## ZrFe6Ge6 [P6/mmm]
DFT-r2SCAN results
shear modulus: 89 GPa
Young's modulus: 222 GPa